{"formula": "bare AlN(10-10)", "case": "surface Al atom (bonded to 3 N, and to I of the adsorbate; 0.1 Å below the adsorbate-free surface's top heavy atom) beside reacted SiH2I2 (split into H2ISi (on Al and N) and I (on Al)), coverage 1.08 per nm²", "xc": "r2SCAN ΔSCF on r2SCAN+rVV10 geometries", "remark": "its lab check passed, but had no case like this; its calibration, in a metal, may not carry over; other products may be lower", "Al 2p3/2 binding energy (referenced to the vacuum level of the adsorbate-free surface, calibrated to one measured line) [eV]": 77.80}